DFT results

the Os2Al3-type Ru2Al3(110) / 4 atomic planes of hcp Ru(0001) / Os2Al3-type Ru2Al3(110) junction, listed from the bottom up, matched at 3:15:3 surface cells, strained by up to 2.3%, each crystal's close-packed rows turned from the last one's by 25° then 25° / PBEsol (remark: the same calculation in r2SCAN missed its lab check; an idealized interface) / work of adhesion (between the lower Ru2Al3 and the Ru): 4.27 J/m²
the fcc Ir(111) / Ir2Si-terminated MnP-type IrSi(101) junction, listed from the bottom up, matched at 12:3 surface cells, strained by up to 1.8%, close-packed rows parallel / RPBE (remark: the same calculation in r2SCAN missed its lab check; an idealized interface) / work of adhesion between the lower Ir and the upper IrSi: 3.03 J/m2
CsCl-type IrAl(110) / one sheet of graphene / CsCl-type IrAl(110) junction, bottom first, surface-cell ratio 4:10:4, strained no more than 1.4%, each crystal rotated 6° then 6° from the previous one measured between close-packed rows, zigzag rows of the sheet / r2SCAN+rVV10 (remark: the same calculation in r2SCAN missed its lab check; an idealized interface) / work of adhesion (between the graphene and the upper IrAl): 0.45 J/m²